Simulation summary

Crystal; Space group; Case; Functional; Bi self-force constant (same in all directions) [eV/Å²]
MgO (magnesium oxide); Fm-3m; bismuth on the magnesium site (Bi_{Mg}), charge +3; HSE06; 40.0